Computed values

A Pd-for-Hf substitution (Pd_Hf) in ordered Hf0.5Zr0.5O2 (P21, monoclinic) (atomically ordered alloy) was studied in HSE06, where its closest palladium–oxygen distance, charge state +2 equals 1.92 Å, its off-center distance of the Pd dopant, charge state +2 equals 0.51 Å, its closest palladium–oxygen distance, charge state +1 equals 1.94 Å, its off-center distance of the Pd dopant, charge state +1 equals 0.38 Å, its closest palladium–oxygen distance, charge state 0 equals 1.96 Å and its off-center distance of the Pd dopant, charge state 0 equals 0.34 Å.
A Pd-for-Sn substitution (Pd_Sn) in ordered inverse spinel Zn2SnO4 (P4122, tetragonal) was studied in HSE06, where its closest palladium–oxygen distance, charge state -1 equals 2.01 Å and its off-center distance of the Pd dopant, charge state -1 equals 0.03 Å.
Within HSE06, Pd on La's site in cubic La2O3 (Ia-3) (on the 8a site with 6 O neighbours at a mean 2.45 Å) (remark: this charge state isn't settled) is found to have a closest palladium–oxygen distance, charge state +3 of 1.99 Å, an off-center distance of the Pd dopant, charge state +3 of 0.32 Å, a closest palladium–oxygen distance, charge state +1 of 2.10 Å, an off-center distance of the Pd dopant, charge state +1 of 0.00 Å, a closest palladium–oxygen distance, charge state 0 of 2.13 Å and an off-center distance of the Pd dopant, charge state 0 of 0.05 Å.